crystal, symmetry, case, theory, remark, result
Ta₂AlC, "P6₃/mmc, #194", "Cu diffusion via vacancies, substitutional on the Al site, paired with V_Al", RPBE on r2SCAN geometries, the same calculation in r2SCAN missed its lab check; diffusion in real samples may be far faster, "activation energy of diffusion with equilibrium vacancies, referenced to bulk Al 3.48 eV"
a free-standing (100) film of 2 cation layers cut from polar orthorhombic (Pca21) Hf0.5Zr0.5O2, -, "polar axis c, Hf and Zr in alternate planes, bare, faces named by its polarization as cut", r2SCAN+rVV10, "not checked against measurements; the film left that phase as it relaxed, and what it became depends on the search", "excess normal force per unit width per face along the 5.04 Å cell edge (positive in tension) 1.30 N/m; surface excess stress per side of the slab, at right angles to the 5.04 Å cell axis (negative if compressive) 1.60 N/m; magnitude of the excess stress σxy per face (x along the 5.04 Å cell edge) 5.64 N/m"
gaseous carbon dioxide (CO2), -, "C atom (bonded to 2 O), free gas-phase molecule", r2SCAN+rVV10, -, r(C-O) 1.16 Å
ZrTe, "P-6m2, #187", r2SCAN lattice parameters and atomic positions, r2SCAN+SOC + Boltzmann transport with a constant mean free path, "not checked against measurements; its Fermi surface is small, so slight doping could change this greatly", "relative resistivity change in a transverse magnetic field (orbital effect, averaged over three axes, B times mean free path of 100 T nm) 3.0 %; relative resistivity change in a transverse magnetic field (orbital effect, averaged over three axes, B times mean free path of 1000 T nm) 130 %; orbital Δρ∥/ρ0 averaged over three axes at Bℓ = 100 T·nm 0.73 %; orbital Δρ∥/ρ0 averaged over three axes at Bℓ = 1000 T·nm 7.5 %"
clean (0001) facet of Ru, -, "reaction HfCp(NMe2)3 → Hf(C5H5)(NMe2)2* + NMe2* (HfCp(NMe2)3 = (cyclopentadienyl)tris(dimethylamido)hafnium) at a full inhibitor layer of butylamine (bound by BuNH2 → C4H10N* + ½ H2; 2.5 per nm²), lateral cell area 1.57 nm², under 10 Pa of gas", transition-state theory on r2SCAN+rVV10, "not checked against measurements; an unconfirmed saddle; the inhibitors move aside, over an unknown barrier; with estimated vibrations", log10 of the first-order pre-exponential factor for reaction of the adsorbed species in s⁻¹ at 250 °C 8.4; log10(k/s⁻¹) from the adsorbed state at 250 °C -11.8
the gas-phase dissociation Mo(allyl)(CO)⁺ → Mo(allyl) + CO⁺, -, -, ωB97M-V//ωB97X-D3(BJ), not checked against measurements; a ground state's spin is unsure, energy change on dissociation at 0 K 9.38 eV
"silicon (100) surface, 2×1 dimer reconstruction, with one hydrogen atom on each dimer atom", -, "reaction Si-H* + Hf(NMe2)4 → Si-Hf(NMe2)3* + HNMe2 (Hf(NMe2)4 = tetrakis(dimethylamido)hafnium) at a full inhibitor layer of butylphosphonic acid (bound by BuPO3H2 + H* → PC4H10O3* + H2; 5.1 per nm²), less one molecule per cell,, lateral cell area 1.18 nm², under 10 Pa of gas", transition-state theory on rev-vdW-DF2//r2SCAN+rVV10, "not checked against measurements; a structure isn't fully relaxed; a surface atom is drawn up, over an unknown barrier; from a constrained structure, not a true saddle; its electronic state is in doubt; other bonds change too; with estimated vibrations", log10(k/s⁻¹) from the adsorbed state at 250 °C -56.3
polar orthorhombic (Pca21) Hf₀.₅Zr₀.₅O₂ with Ti on 6.25% of the cation sites, -, "(111) film, -3% biaxial strain, Hf₁₅Zr₁₅Ti₂O₆₄ SQS cell, homogeneous polarization switching via Pbcm with O crossing the cation planes", HSE06 on r2SCAN+rVV10 geometries, not checked against measurements, ΔEsw (switching barrier) 130.8 meV per formula unit
a-In₂O₃, -, "In atom (bonded to 5 O and 1 H; to 5 O without the defect; 1.87 Å from the defect) at interstitial H (charge -1; as H on metal; nearest metals In at 1.9 Å, In at 1.9 Å, In at 2.7 Å, In at 2.7 Å and In at 3.4 Å)", LAK on r2SCAN geometries, "such values missed their lab check, which had only other elements; a learned potential made the glass; usually not the lowest form at this charge; includes a lasting rearrangement of the glass", ¹¹⁵In nuclear quadrupole coupling constant (C_Q) 151 MHz
gas-phase reaction SiMe3(CH2SiMe3) → SiMe3 + CH2SiMe3, -, -, CCSD(T)//PBE0-D3(BJ), -, bond dissociation enthalpy at 298 K 384.2 kJ mol⁻¹
melt-quenched amorphous InGaZnO₄ (quench rate 3 K/ps), -, "O atom (bonded to 3 In and 1 Zn at 1.95 to 2.32 Å), defect-free quenched configuration #2", LAK on r2SCAN geometries, such values missed their lab check; a learned potential made the glass, electric quadrupole coupling constant C_Q of the O-17 nucleus 1.28 MHz
SrAuCd, "Pnma, #62", "crystal structure from r2SCAN, cell edges b, a, c in order of increasing length", r2SCAN+SOC, -, "product of bulk resistivity and electron mean free path for current along a, with constant mean free path 23.4 ×10⁻¹⁶ Ω m²; (ρ₀λ)_b, constant mean free path 15.3 ×10⁻¹⁶ Ω m²; ρ₀λ product along c (constant mean free path approximation) 26.1 ×10⁻¹⁶ Ω m²; ρ×λ figure of merit (constant mean free path, from the isotropic average of the conductivity tensor) 20.5 ×10⁻¹⁶ Ω m²"
OH adsorbed on Rh(111) with a precoverage of 9.9 CO nm⁻², -, cell cross-section 1.01 nm^2, rev-vdW-DF2, -, minimum bond length from adsorbed-species oxygen to surface rhodium 2.14 Å; length of the O–H bond in the adsorbed state 0.98 Å
ligand-exchange pathway from MoO₂Cl₂ + SiH(CH₃)₃ to MoH(O)₂Cl + SiCl(CH₃)₃ in the gas phase, -, -, r2SCAN-D4//ωB97X-D3(BJ), not checked against measurements, enthalpy barrier at 298 K with respect to the free reactants on the singlet potential energy surface 75.6 kJ mol⁻¹
bare (001) face of TiSi₂ in the C54 structure (Strukturbericht notation), -, "HfCl4 adsorbed on a full inhibitor layer of acetic acid (bound by AcOH → C2H3O2* + H*; 3.2 per nm²), less one molecule per cell,, lateral cell area 1.57 nm², under 10 Pa of gas", transition-state theory on optB88-vdW//r2SCAN+rVV10, not checked against measurements; the slab has a lower form; with estimated vibrations, "base-10 logarithm of the equilibrium fractional coverage of the intact adsorbate at 250 °C, without reactions 0.0"
the Si-terminated fluorite CoSi2(111) / CsCl-type IrAl(110) junction, -, "listed from the bottom up, strained by up to 2.3%, each crystal's close-packed rows turned from the last one's by 9°", r2SCAN + Landauer transport, this method missed its lab check on sharp joins of pure metals; an idealized interface, resistance-area product 5.57 fΩ m²; average interface reflection coefficient for electrons coming from the CoSi₂ below 84.2 %; R̄ (incident from the upper IrAl) 59.2 %; ballistic Landauer conductance per unit area 0.1287 ×10¹⁵ S/m²